Simulation summary

[PET-OMAD-S (machine-learned potential)] LaV2Si2C in #123, germanium substituting for silicon, 1 in every 8 substituted: substitution energy = 0.07 eV
[r2SCAN+D3(BJ)] InSbS in #12, selenium substituting for sulfur, 1 in every 12 substituted: substitution energy = 0.18 eV
[DFT-LDA] La4GeAs2 in I-42d, Si substituting for Ge, 1 in 4 (remark: doubtful: it includes the strain energy of another functional's geometry): substitution energy = 0.39 eV
[DFT (PBEsol)] Ni3InN in Pm-3m, Cd substituting for In, 1 in 8: substitution energy = -0.03 eV
[PET-OMat-S (machine-learned potential)] scandium iron germanide (ScFeGe) in #129, chromium substituting for iron, 1 in every 8 substituted: substitution energy = 0.27 eV
[PET-MAD-S 1.6 (machine-learned potential)] Hf4RhZn in P4/mmm, Nb substituting for Hf (13-fold site), 1 in 16: substitution energy = 0.57 eV
[r2SCAN meta-GGA] Ir in #139, substitutional scandium dopant, 1 in every 36 substituted: substitution energy = -2.43 eV
[DFT (PBEsol)] AlBP2 in #31, indium substituting for aluminum, 1 in every 8 substituted: substitution energy = 1.24 eV
[AM05] ilmenite-type LiNbO3 in #148, tin substituting for lithium, 1 in every 8 substituted (remark: doubtful: it includes the strain energy of another functional's geometry): substitution energy = 3.73 eV
[PET-OMat-S (machine-learned potential)] Cr in Pm-3n, Mn substituting for Cr (14-fold site), 1 in 32: substitution energy = -0.01 eV
[r2SCAN meta-GGA] A15 Nb3Ge in #223, nickel substituting for niobium, 1 in every 24 substituted: substitution energy = 0.09 eV
[optB88-vdW] Nb2Tl5S4Br9 in #12, cadmium substituting for thallium (6-fold site), 1 in every 10 substituted (remark: doubtful: it includes the strain energy of another functional's geometry): substitution energy = 1.44 eV